Computed values

AlInBPAs<sub>2</sub> (space group C222<sub>1</sub>, orthorhombic) / r2SCAN / harmonic average of the effective mass of holes over crystal directions 0.217 m_e